r²SCAN gives Pd5SiBi in P4/mmm, No. 123 a volume per atom of 16.4 Å^3/atom.
r²SCAN gives Ti2FeRh in P4/mmm, No. 123 a resistivity × MFP, worst axis of 10.2 ×10⁻¹⁶ Ω m² and a transport spin polarization of 50 %.
GW (G0W0@r2SCAN) predicts that hafnium disulphide in R-3m, No. 166 has a theoretical Eg of 2.11 eV. In experiments on HfS2 (P-3m1), the band gap is 2.0 eV (indirect).
r2SCAN+rVV10 gives C6H9ClN2O6P2 in P-1 an electron mass parallel to the a-axis of 3.6 mₑ.
r2SCAN+rVV10 predicts that C14H17ClN2 in P-1, No. 2 has an electron DOS mass mde of 2.7 mₑ, an effective density of states in the conduction band at 300 K of 1.1e+20 per cm³, an energy of the next conduction band above the lowest one of 0.12 eV, an effective hole mass of 9.4 mₑ, a mh* (DOS) of 5.9 mₑ and an effective density of states at the valence band edge at 300 K of 3.6e+20 per cm³.
r²SCAN predicts that LaNi2Cu in R3m, No. 160 has an intraband plasma frequency of 4.15 eV, a root mean square (RMS) electron velocity on the Fermi surface of 4.13 ×10⁵ m/s, a product of electrical resistivity ρ and carrier mean free path λ of 12.1 ×10⁻¹⁶ Ω m², an ωp,min of 3.06 eV, a maximum plasma frequency of 4.60 eV and a best-axis ρλ of 9.86 ×10⁻¹⁶ Ω m².
r2SCAN+U+rVV10 gives NaTlMnBr6 in P312 a magnitude of ms(Mn) with SOC of 4.53 Bohr magnetons.
r2SCAN+rVV10 predicts that bismuth sulfide chloride in Pnma, No. 62 has a valence-band separation Ev1 − Ev2 of 0.00 eV.
r2SCAN+rVV10 gives C20H16Cl2N2O4Zn2 in P-1, No. 2 an average Bader charge of N of -1.37 e, an average Bader charge of H of 0.09 e, an average Bader charge of Zn of 1.29 e, an average Bader charge of C of 0.26 e, an average Bader charge of O of -1.26 e and an average Bader charge of Cl of -0.69 e.
r2SCAN+SOC predicts that K2NaIrF6 in I4/m, No. 87 has a valence-band spin-orbit splitting ΔSO of 0.75 eV, a spin splitting of the valence band of 0.00 meV, a VB spin-splitting coefficient α of 0.00 eV Å, an energy separation of the spin-split conduction bands of 0.00 meV and a SOC-induced spin-splitting parameter α (conduction band) of 0.00 eV Å.
r²SCAN predicts that YRh4Ag in F-43m, No. 216 has a mean Bader basin volume V_Bader of Y of 13.8 Å^3, a mean Bader basin volume V_Bader of Rh of 17.1 Å^3 and a mean Bader basin volume V_Bader of Ag of 17.7 Å^3.
r²SCAN predicts that LaIrGe2 in Cmcm, No. 63 has an optical dielectric constant (real part, 633 nm) of 0.03 and an imaginary part of the dielectric function at 633 nm of 15.
r2SCAN+U predicts that AgCuFe2O4 in P-6m2 has an energy offset ΔE to the next same-spin valence band of 0.00 eV.
r²SCAN predicts that Y2Co12As7 in P-6 has a volume per atom of 13.3 Å^3/atom.
HSE gives Ca2WO5 in Pnma a theoretical minimum direct band gap of 4.19 eV, a theoretical Eg^SOC of 4.12 eV and a theoretical minimum direct band gap with spin-orbit coupling of 4.15 eV.
r2SCAN+rVV10 gives zinc-blende indium(III) phosphide an In 5s electron count per atom (filled states) of 1.0, an occupied In 5s band centre relative to the VBM of -6.04 eV, an In 5p electron count per atom (filled states) of 1.7, a P 3p electron count per atom (filled states) of 3.9 and an occupied P 3p band centre relative to the VBM of -2.57 eV.
r2SCAN shifted to the HSE06 gap predicts that SrAsO3 in Cm, No. 8 has a photon energy hν at the 1 per micron onset of direct absorption of 4.97 eV, a theoretical absorption onset relative to the band gap of 0.50 eV, a photon energy hν at the 10 per micron onset of direct absorption of 5.10 eV, a direct contribution to the absorption coefficient at 589 nm of 0.00 per μm and a photovoltaic efficiency limit of a 0.5 μm film from direct optical transitions of 0.0 %.
r²SCAN predicts that the 99Ru Mössbauer effect in Sc2RuAu in P4/mmm, No. 123 has a δIS (Ru, rel. to Ru metal) of -0.14 mm/s, a ruthenium nuclear quadrupole coupling e²Qq of -0.55 mm/s, a Ru-site Vzz of -7.08 ×10²¹ V/m² and a Ru-site field-gradient asymmetry parameter of 0.00.
r2SCAN+rVV10 predicts that Sr3TaP3O in Pnma has a volume per atom of 26.1 Å^3/atom.
r²SCAN predicts that BaFeGe2 in C2/m, No. 12 has a resistivity × MFP, worst axis of 65.8 ×10⁻¹⁶ Ω m².
HSE gives Sb2O(SO4)(TeO3) in P-1, No. 2 a theoretical minimum direct band gap of 4.88 eV, a theoretical Eg^SOC of 4.61 eV and a theoretical minimum direct band gap with spin-orbit coupling of 4.81 eV.
r²SCAN gives Pd6Ag2Sn in C2/m, No. 12 a DOS(EF) of 0.36 per eV per atom.
r²SCAN gives MgPd6Cu5 in Cmmm, No. 65 an interband contribution to ε2 at 0.5 eV of 20, an interband contribution to ε2 at 0.75 eV of 20, an interband contribution to ε2 at 1 eV of 20, an interband contribution to ε2 at 1.25 eV of 28, an interband contribution to ε2 at 1.5 eV of 30 and an interband contribution to ε2 at 2 eV of 19.
r2SCAN+rVV10 gives Ba3Ir in P6_3/mcm, No. 193 a site-resolved magnetic moment (Ir) of 0.03 Bohr magnetons.
r²SCAN predicts that Sr2Pt4AgGe3 in P-4m2, No. 115 has a reflectivity for light of wavelength 450 nm of 44 %, a reflectivity for light of wavelength 550 nm of 53 %, a reflectivity for light of wavelength 633 nm of 57 % and a reflectivity for light of wavelength 650 nm of 59 %.
r²SCAN gives ordered Hf0.5Zr2.5Si2 in P4/m, No. 83 a shortest Si–Si bond length of 2.46 angstrom, a closest Zr–Si contact distance of 2.76 angstrom and a closest Hf–Si contact distance of 2.80 angstrom.
r²SCAN gives Zr3CSe3 in P2_1/m, No. 11 an unscreened Drude ħω_p of 2.17 eV, a minimum Drude plasma frequency over polarization directions of 0.61 eV, a lowest plasmon frequency of 19.42 eV, an opaque-surface solar absorptance α_sol of 58 %, a visible light transmittance of a 10 nm film of 44 % and a width of the hyperbolic region of 0.67 eV.
r²SCAN gives Sr3FeN3 in P6_3/m, No. 176 a d ln μ/d ln V of the magnetic moment μ of 0.21 and an incompressibility K of 58.9 GPa.
r²SCAN predicts that Zr2PtAl2 in P4/mbm, No. 127 has a Zr 4d PDOS at EF (states/eV/Zr atom) of 0.48, a Pt 5d PDOS at EF (states/eV/Pt atom) of 0.081 and an Al 3p PDOS at EF (states/eV/Al atom) of 0.21.
r²SCAN gives SrPtAl2Si in I4mm, No. 107 an E_f of -0.84 eV atom⁻¹.
r²SCAN gives Sc10Al3Sb3 in P-62m, No. 189 a Sc 3d electron count per atom (filled states) of 1.9, a band center ε_3d − EF of occupied Sc states of -1.39 eV, an Al 3p electron count per atom (filled states) of 2.8, a band center ε_3p − EF of occupied Al states of -1.61 eV, a Sb 5s electron count per atom (filled states) of 1.5 and a band center ε_5s − EF of occupied Sb states of -10.19 eV.
r²SCAN gives TlCoTiS3 in P2_1/m, No. 11 a valence-band hole effective mass at an angle of 2° to the reciprocal axis a* of 1.9 mₑ, a b-axis hole effective mass of 2.3 mₑ and a hole effective mass at 2 degrees from the crystallographic c direction of 6.4 mₑ.